Simulation summary

amorphous InGaZnO4, O atom (bonded to 1 In, 2 Ga and 1 Zn; 2.90 Å from the defect) at an O vacancy (charge +2; the missing O was bonded to 2 In and 1 Ga; nearest metals Ga at 2.1 Å, In at 2.5 Å, In at 2.5 Å, Ga at 2.6 Å and Ga at 3.3 Å)
functional: HSE06 on r2SCAN geometries
remark: such values missed their lab check; a learned potential made the glass
C_Q(¹⁷O): 2.33 MHz